TaV3N4 in #166, at 1.5 gigapascals | LDA | density of states within about 0.2 eV of the Fermi level 0.776 states/eV per atom
Ta2W2TiC5 in #139 | LAK | density of states within about 0.2 eV of the Fermi level 0.358 states/eV per atom